DFT results

PrNaO2 (space group I4_1/amd, tetragonal); r2SCAN+rVV10; heat of formation -2.9 eV/atom
Pt28Ni9 (space group R-3, rhombohedral); r2SCAN; heat of formation 0.0 eV/atom
TiInSbO6 (space group P312, trigonal); r2SCAN; heat of formation -2.2 eV/atom
Pd5Fe2 (space group C2/c, monoclinic); r2SCAN; heat of formation -0.1 eV/atom
Ca3C18F2 (space group Cm, monoclinic); r2SCAN+rVV10; heat of formation -0.6 eV/atom
Al2MgSiN4 (space group Pc, monoclinic); r2SCAN; heat of formation -1.5 eV/atom
Hf4Sr3N7 (space group P2_1/m, monoclinic); r2SCAN; heat of formation -1.6 eV/atom
MgZrCu4 (space group F-43m); LDA; heat of formation -0.2 eV/atom